Ba3ZnNb2O9 (space group P-3m1), pair: Nb Zn
functional: a learned potential
cost of the cheapest exchange of two atoms by a learned potential, in cells that it relaxed and DFT didn't: 1.42 eV
height of the lowest other order in the smallest cells, or in any if it lies clearly below the crystal, by a learned potential, in cells that it relaxed and DFT didn't: 37 meV per atom

CuPd5Se8 (space group F-43m), pair: Cu Pd
functional: a learned potential
cost of the cheapest exchange of two atoms by a learned potential, in cells that it relaxed and DFT didn't: 0.02 eV
height of the lowest other order in the smallest cells, or in any if it lies clearly below the crystal, by a learned potential, in cells that it relaxed and DFT didn't: 56 meV per atom

cubic Pt7Ga (space group Fm-3m, cubic), pair: Ga Pt
functional: a learned potential
cost of the cheapest exchange of two atoms by a learned potential, in cells that it relaxed and DFT didn't: 0.35 eV
height of the lowest other order in the smallest cells, or in any if it lies clearly below the crystal, by a learned potential, in cells that it relaxed and DFT didn't: -1 meV per atom